| Formula | Symmetry | Functional | Heat of formation [eV/atom] |
|---|---|---|---|
| Pb2Ti2O5S | Amm2, #38 | SevenNet-0 (machine-learned potential) | -2.1 |